Compound & Case & Theory & Remark & log₁₀(D₀ / cm² s⁻¹) for charge state +2, 100–400 °C \\
\hline
V_O in a-InGaZnO₄ (cooling rate 3 K/ps) & 168-atom sample no. 1 & DD-PBE0 + transition-state theory with r²SCAN prefactors & a learned potential made the glass; not checked against measurements & -0.6 \\